DFT results

the gas-phase ion-pair formation e⁻ + HfF4(py) → HfF4⁻ + pyridine⁺ + e⁻ (py: pyridine) was studied in B2GP-PLYP-D3(BJ)//ωB97X-D3(BJ) (remark: not checked against measurements), where its thermochemical threshold at 0 K equals 9.93 eV.

Within PBE0-D3(BJ)//ωB97X-D3(BJ), the gas-phase dissociative electron attachment e⁻ + Ru(MeCp)(NH2) → Ru(NH2) + MeCp⁻ (remark: not checked against measurements) is found to have a thermochemical threshold at 0 K of 2.78 eV.

Within CCSD(T)//ωB97X-D3(BJ), the gas-phase reaction e + ZrH2Cl2 → ZrHCl2 + H⁺ + 2e (remark: not checked against measurements) is found to have a thermochemical threshold at 0 K of 16.60 eV.

the gas-phase dissociative ionization e⁻ + WO(NMe2) → WO + NMe2⁺ + 2 e⁻ was studied in PBE0-D3(BJ)//ωB97X-D3(BJ) (remark: not checked against measurements; a ground state's spin is unsure; the ion is taken intact, though it has a lower isomer), where its thermochemical threshold at 0 K equals 12.39 eV.

Within PBE0-D3(BJ)//ωB97X-D3(BJ), the gas-phase dissociative electron attachment e⁻ + GeH3(NHtBu) → GeH3⁻ + NHtBu (remark: not checked against measurements) is found to have a thermochemical threshold at 0 K of 1.60 eV.

the gas-phase dissociative electron attachment e⁻ + AlH2(nBu) → AlH(nBu)⁻ + H was studied in r2SCAN-D4//ωB97X-D3(BJ) (remark: not checked against measurements), where its thermochemical threshold at 0 K equals 2.62 eV.

the gas-phase dissociative ionization e⁻ + GeH2(iPr) → GeH(iPr)⁺ + H + 2 e⁻ was studied in ωB97M-V//ωB97X-D3(BJ) (remark: not checked against measurements), where its thermochemical threshold at 0 K equals 10.26 eV.

the gas-phase ion-pair formation e⁻ + InMe2(NH3) → InMe2⁻ + NH3⁺ + e⁻ was studied in PBE0-D3(BJ)//ωB97X-D3(BJ) (remark: not checked against measurements), where its thermochemical threshold at 0 K equals 9.35 eV.